[HSE06] Hg3MgS2Se2 [Cmm2]: electron effective mass = 0.09 m0